Zr2Ti3Ni2 (space group C2/m), (010) surface, 9.7 Å film by r2SCAN => work function Φ 3.79 eV
Pd3Ca2 (space group Cmce), (110) surface plane, 9.4 Å film by MS-PBEl => work function Φ 3.42 eV
ZnPt2SrGe (space group I-4m2), (100) surface plane, 8.7 Å film by r2SCAN => work function Φ 3.76 eV
AlCuRhHf (space group F-43m), (110) surface plane, 4.4 Å film by r2SCAN => work function Φ 4.03 eV
Pd2BaGe (space group R-3m), (11-20) surface plane, 8.7 Å film by r2SCAN => work function Φ 3.18 eV
Sc6PAs5 (space group C2/m), (010) surface plane, 5.7 Å film by SG4 => work function Φ 4.13 eV
Hf2CN (space group P4/nmm), (100) surface, 8.0 Å film by HSE06 => work function Φ 2.90 eV
TaZrTiSe6, Sn substitutional on Ti in a sheet, 1 in 4 by HSE06 => work function Φ 5.04 eV
AlRhRuSi (space group F-43m), (110) surface plane, 8.3 Å film by vdW-DF3-opt1 => work function Φ 5.09 eV
Cu2NiCo (space group P3m1), (11-20) surface plane, 7.4 Å film by PBEsol => work function Φ 4.51 eV
PdRuLaSi2 (space group I-4m2), (100) surface plane, 6.2 Å film by PBEsol => work function Φ 3.88 eV
HfNiGe2 (space group P4/nmm), (100) surface, 9.5 Å film by PBEsol => work function Φ 4.38 eV